Computed values

We ran HSE on a (010)-oriented GeO2 surface [Pna21, #33] (thickness t = 10.8 Å) and found that its calculated minimum direct band gap is 4.075 eV. As measured, bulk GeO2 (rutile, P42/mnm) has a band gap of 4.68 eV.
When B2PSb [R3m, #160] is calculated with LDA, the calculated minimum direct band gap is 1.138 eV.
When the (110) surface of Mg3BN3 [P4/mmm] (6.5 Å film) is calculated with HSE12s, the calculated minimum direct band gap is 2.149 eV.
When a (010)-oriented HgAg2SiSeTe3 surface [Cm, #8] (thickness t = 8.8 Å) is calculated with GGA-PBEsol, the calculated minimum direct band gap is 1.263 eV.
When Ba5SSe4 [Immm] is calculated with HSE, the calculated minimum direct band gap is 2.926 eV.
We ran HSE on the (001) surface of Cu4ZrS4 [I-42m] (21.4 Å film) and found that its calculated minimum direct band gap is 2.694 eV.
When the (100) surface of Y3Sc2InN6 [C2/m] (15.0 Å film) is calculated with HSE, the calculated minimum direct band gap is 1.217 eV.
We ran HSE06@PBE on a (001)-oriented monoclinic NbAlO4 surface (thickness t = 12.3 Å) and found that its calculated minimum direct band gap is 5.434 eV.
We ran r2SCAN+D4 on the (100) surface of In2AlPSb2 [I-4m2] (8.8 Å film) and found that its calculated minimum direct band gap is 1.098 eV.
When LiNaTe [P4/nmm, #129] is calculated with evGW0@r2SCAN, the calculated minimum direct band gap is 4.013 eV.
We ran GAM on a (110)-oriented HgGeSb2 surface [I-42d, #122] (thickness t = 4.5 Å) and found that its calculated minimum direct band gap is 0.483 eV.
When a (110)-oriented NaO surface [Cmce, #64] (thickness t = 8.6 Å) is calculated with N12-SX, the calculated minimum direct band gap is 3.090 eV.
We ran PBE0@PBE on a (100)-oriented K2HOBr surface [P21/m, #11] (thickness t = 12.6 Å) and found that its calculated minimum direct band gap is 5.670 eV.
We ran HSE on a (110)-oriented PdRb2F3Br surface [Amm2, #38] (thickness t = 7.2 Å) (remark: doubtful: the cells may differ in a second way, such as a distortion that only some of them made, so their differences needn't come from the stated change) and found that its calculated minimum direct band gap is 3.734 eV.
We ran GGA-PBEsol on scheelite-type LuVO4 [I41/a] and found that its calculated minimum direct band gap is 2.546 eV. In experiments on LuVO4 (I41/amd), the band gap is 3.8 eV (single crystal).
When a thin (110)-oriented layer of MgCaSrP2 (film thickness ~8 Å, plane indexed on the ordered lattice, Cd replacing the outermost Ca atoms) is calculated with HSE, the calculated minimum direct band gap is 1.577 eV.